| Compound | Symmetry | measured | Functional | Remark | Calculated band gap [eV] |
|---|---|---|---|---|---|
| BaAl2TeO6 | C2/c | - | HSE06 hybrid DFT | - | 4.7 |
| NaCd2AlO4 | I-42m | - | HSE06 hybrid DFT | - | 2.8 |
| monoclinic CuNb₂O₆ | - | CuNb2O6 (phase not stated): band gap = 1.9 eV | HSE06 hybrid DFT | - | 3.7 |
| wurtzite-stannite Cu₂ZnSnS₄ | - | - | HSE06 hybrid DFT | - | 1.2 |
| RbYSnCl₆ | P312 | - | HSE06 hybrid DFT | - | 4.8 |
| SrCdOS | P63mc | - | r2SCAN meta-GGA | - | 2.4 |
| RbAgI₄ | C2/m | - | HSE06 hybrid DFT | - | 2.0 |
| Tl₄CeS₄ | C2/m | - | HSE06 hybrid DFT | - | 1.4 |
| KTaCl6 | C2/c | - | HSE06 hybrid DFT | - | 3.9 |
| C₈H₆ClNO₃ | P4₃ | - | HSE06 hybrid DFT | - | 5.2 |
| BaCu2(PO4)2 | P-1 | - | HSE06 hybrid DFT | - | 4.0 |
| CaCo₂Ge₂ | P4/nmm | - | HSE06 hybrid DFT | - | 0.0 |
| CeCm₂O₆ | P3̄m1 | - | HSE06 hybrid DFT | - | 0.1 |
| Zn₂PdCl₆ | C2/c | - | HSE06 hybrid DFT | - | 3.2 |
| AgCoScF6 | P-31c | - | r2SCAN+U | - | 3.3 |
| Rb₃Tb₃ZrS₈ | R3̄m | - | HSE06 hybrid DFT | 4f levels left out | 2.7 |